Computed values

Formula, Symmetry, System, Functional, Calculated Eg [eV], expt.
WP12O24, P-1, -, DFT-r2SCAN, 3.7, -
K2MgH4, Pnma, -, HSEsol, 4.9, -
Bi2Cd3OF10, R-3m, -, DFT-HSE06, 4.0, -
KNa(HNO3)4(NO3)2, "P1, no. 1", -, r2SCAN+rVV10, 3.6, -
Ni3P, Pnma, -, r2SCAN+rVV10, 0.0, "Ni3P (I-4): band gap 0 eV (a metal, no gap)"
ZnBe2Te3, "Cc, no. 9", -, DFT-r2SCAN, 2.4, -
Ti13W2O32, "C2, no. 5", -, DFT-HSE06, 3.4, -
double perovskite Ca3TeO6, -, -, DFT-r2SCAN, 4.3, -
Be8BCl3F16, "Imm2, no. 44", -, DFT-r2SCAN, 5.5, -
Ca8Ge15RuO40, "Pm, no. 6", -, r2SCANh, 1.8, -
Ca2WTeO8, "P2, no. 3", -, DD-RSH-CAM with spin-orbit coupling, 6.0, -
Mg3Pt3Au2B, "P-62m, no. 189", -, revTPSS, 0.0, -
BaHSi2B2O8F, Cm, -, DFT-r2SCAN, 6.3, -
SrHfN2, "Pna2_1, no. 33", -, DD-RSH-CAM with spin-orbit coupling, 3.6, -
PbW2O8, "P2_13, no. 198", -, DFT-r2SCAN, 3.1, -
Bi3TeS2, "P-3m1, no. 164", -, HSE06 with spin-orbit coupling, 0.1, -
Ge2S3F, "R3, no. 146", -, DFT-HSE06, 0.7, -
EuAl35ON35, "P3m1, no. 156", -, DFT-r2SCAN, 0.9, -
Zr4TiC5, "R-3m, no. 166", -, DFT-r2SCAN, 0.0, -
Zn2GeSiAs4, "I-42m, no. 121", -, DFT-HSE06, 0.5, -
Bi12RuO20, "R3, no. 146", -, DFT-HSE06, 2.4, -
AgC2O2, "P2_1/c, no. 14", -, G0W0 with spin-orbit coupling, 3.2, -
Mo2Se3S, R3m, -, DFT-HSE06, 1.5, -
Cu2HgSnTe4, "Pnma, no. 62", NM calculation, r2SCAN+rVV10, 0.1, -
Ca4H5(NH)(NH2), "Cm, no. 8", -, DD-r2SCANH, 3.9, -
CrTa12O33, "C2, no. 5", -, DFT-HSE06, 3.0, -
Na2SiO3, "Cmc2_1, no. 36", -, DFT-HSE06, 5.8, -
FePSe, P21/c, -, DFT-HSE06, 0.9, -
CsRbNa2HfO4, "Ima2, no. 46", -, r2SCAN+rVV10, 3.7, -
CeAl4, "Imma, no. 74", -, DFT-r2SCAN, 0.0, -
CaLaAgHgO4, "P2/m, no. 10", -, DFT-HSE06, 3.7, -
SrBiTiO3F3, "Pc, no. 7", -, G0W0 with spin-orbit coupling, 5.0, -